Calculations on an Ni(100) substrate with a pseudomorphic Os coating with r2SCAN+rVV10 (remark: this method missed its lab check on wetting) yield a film growth energy per atom for ML 1 with unstrained bulk metal as the reference (negative sign = wetting) of 1.00 eV, a layer-resolved formation energy per atom, ML 2, relative to unstrained bulk metal of 1.28 eV, a layer-resolved formation energy per atom, ML 3, relative to unstrained bulk metal of 0.88 eV, a difference in surface energy between the 1 ML-covered and clean substrate, film atoms referenced to the bulk metal of 2.67 J/m² and an adsorption energy per atom of the first monolayer, free-atom reference (positive = exothermic) of 7.56 eV.
With LAK on r2SCAN geometries, we obtain for Ge (Fd-3m) with Al on 1.56% of the Ge sites (6.8×10²⁰ cm⁻³) (periodic array of neutral dopants, at the undoped r2SCAN lattice, no spin-orbit coupling, conduction band edge taken at L) (remark: the same calculation in HSE06 missed its lab check) a theoretical bandgap shift upon doping, measured between the host-like band edges of -0.016 eV.
Calculations on a polar Pca2_1 Hf₀.₅Zr₀.₅O₂(001) slab between the (110) faces of two tungsten electrodes shorted together (8-cation-layer monodomain film, cation-ordered, sharp interfaces, bcc W electrodes strained to the film lattice, 1/6 excess O per terminal cation at the top interface, P referenced to cubic fluorite and directed away from the top electrode) with r2SCAN+rVV10 (remark: not checked against measurements) yield a change in conduction band offset at the top electrode relative to the stoichiometric interface of -0.02 eV.
With HSE06 (relaxed in HSE06), we obtain for a single water molecule incorporated molecularly or as two hydroxyl groups in amorphous indium gallium zinc oxide (In:Ga:Zn = 1:1:4) (at a site beside a void where it rests at charge 0 as two hydroxyls, with O bonded to In at 2.12 Å, In at 2.23 Å, and O bonded to Zn at 1.97 Å, In at 2.20 Å, Zn at 2.43 Å, Fermi level at the conduction band minimum, against water vapour) (remark: a learned potential made the glass; not checked against measurements, and a related check on crystals missed; without dispersion; one site in one model; includes a lasting rearrangement of the glass) a defect formation energy E^f[X^q] for q = 0 of -1.20 eV.
With HSE, we obtain for the Tl_Si defect in Si-I (charge 0, spin 1/2, about C3v symmetry, nucleus: Si with 4 Si at 2.35 to 2.36 Å, 3.71 Å from the atom with the most spin, mean of 3 alike) (remark: probably depends on the cell's size) a net spin within the atom's Voronoi cell of 0.032 electrons, a s-orbital spin population in the atom's PAW sphere of 0.001 electrons, a N_p↑ − N_p↓ in the atom's PAW sphere of 0.014 electrons and an atomic d spin population ρ_d (PAW sphere) of 0.001 electrons.
With rev-vdW-DF2, we obtain for solid In2(C4H10N2O2)(iPr)4 (C4H10N2O2 has SMILES CN([O-])CCN(C)[O-]) (molecular solid in P1̄, primitive cell of 2 formula units, assumed to pack like the corresponding gallium compound) (remark: the real compound may be bridged, and far less volatile) a mean In-O bond length of 2.166 Å, a mean In-C bond length of 2.205 Å, a mean In-N bond length of 2.323 Å, a shortest intermolecular O···H distance of 2.35 Å, a min. intermol. H-H dist. of 2.17 Å and a shortest intermolecular C···H distance of 2.78 Å.
With HSE, we obtain for YCd3 in Cmcm (r2SCAN structure, axes c < a < b) a G/A (ballistic) across (111) of 0.518 ×10¹⁵ S/m².
Calculations on GeOsTi in #46 (crystal structure from r2SCAN, cell edges c, a, b in order of increasing length) with GGA-PBEsol yield a ⟨v_F⟩ of 2.43 ×10⁵ m/s.
With HISS, we obtain for the Sc_Si defect in alpha-quartz O₂Si in #154 (μ_tot(q = 0) = 1 μB, μ_tot(q = -1) = 0 μB) (remark: such values missed their lab check) a PL FWHM (0 K, electron capture, initial charge 0) of 0.72 eV.
Calculations on an adatom of Cl on free-standing monolayer h-BN with rev-vdW-DF2 (remark: such values missed their lab check) yield a (0/+) charge transition level above the VBM of -0.96 eV, a Fermi-level position of the +1/0 charge-state transition, with the vacuum level as zero of -6.93 eV, an acceptor ionization energy (-/0) of 1.52 eV and a Fermi-level position of the 0/-1 charge-state transition, with the vacuum level as zero of -4.45 eV.
With ωB97M-V//ωB97X-D3(BJ), we obtain for gaseous Mo(NtBu)Cl2 (name: (tert-butylimido)dichloromolybdenum) (remark: the singlet is spin-contaminated, so the true gap is probably about twice this) an E(singlet) − E(triplet) of 0.25 eV.
With PBEsol on r2SCAN geometries, we obtain for the model's only O atom bonded to five Hf in the amorphous HfO2 in a stack of TaN(001)/amorphous HfO₂/TaN(001) with an excess of 4.8 O atoms nm⁻² (remark: atoms' shifts narrowly missed their lab check; one small model of the interface; the stack has a lower, rebuilt form; the shift's zero is unsure by a few tenths of an eV) an initial-state O 1s binding-energy shift (relative to the mean line 3 to 5.5 Å from the metal in the amorphous HfO2) of 0.33 eV.
With ωB97M-V without VV10//ωB97X-D3(BJ), we obtain for gaseous Nb(SiH3)F4 (name: tetrafluoro(silyl)niobium) (remark: not checked against measurements) an isotropic static electronic polarizability of 11.2 Å³.
With transition-state theory on optB88-vdW//r2SCAN+rVV10, we obtain for the reaction [C4H9S]* + W(CO)6 → [C4H9S]W(CO)5* + CO at a full inhibitor layer of butanethiol (bound by BuSH → C4H9S* + ½ H2; 5.6 per nm²), less one molecule per cell, on bare TiN(100) surface (1.78 nm² supercell, gas pressure 10 Pa) (remark: not checked against measurements; a higher saddle may lie on the way; an unconfirmed saddle; the reference layer relaxed to a lower form; with estimated vibrations) a log10 of the reactive sticking coefficient at 250 °C of -29.6.
Calculations on the Cr_B defect in zinc blende BP in #216 (atoms exchanged with reservoirs of the pure elements) with HSE (remark: a hybrid suits this metal reservoir poorly; not checked against measurements) yield a formation energy (E_F = E_g/2) of 3.89 eV, an equilibrium charge state for a mid-gap Fermi level of 0.00 e, an E_f(q = +1, E_F = E_VBM) of 3.12 eV, an E_f(q = 0, E_F = E_VBM) of 3.89 eV and an E_f(q = -1, E_F = E_VBM) of 5.46 eV.
Calculations on the reaction HfCp(NMe2)3 → C11H22HfN3* + H* (by C-H scission; HfCp(NMe2)3 = (cyclopentadienyl)tris(dimethylamido)hafnium) at a full inhibitor layer of hexanethiol (bound by HexSH → C6H13S* + ½ H2; 6.1 per nm²), less one molecule per cell, on bare W(110) (1.48 nm² cell) with r2SCAN+rVV10 (remark: not checked against measurements; from a constrained structure, not a true saddle; the inhibitors move aside, over an unknown barrier; the reference layer relaxed to a lower form) yield an apparent barrier (transition state vs. separated reactants) of 4.88 eV, a surface reaction barrier starting from the adsorbed state of 5.66 eV and a ΔE_TS, inhibited minus uninhibited surface, each at its best site of 8.10 eV.